formula; space group; system; method; result
Cu3Au-type Ni3Pt; -; Be_Ni, 1 in 24; r2SCAN; "D(E) averaged from about 0.4 eV below to about 0.4 eV above EF 1.085 states/eV per atom; near-EF spin polarization -69.85 %; total magnetic moment per cell 21.27 μ_B; maximum local spin moment 0.943 μ_B"
SrPdSb; I41md; Na substituting for Sr, 1 in 10; r2SCAN; D(E) averaged from about 0.4 eV below to about 0.4 eV above EF 0.444 states/eV per atom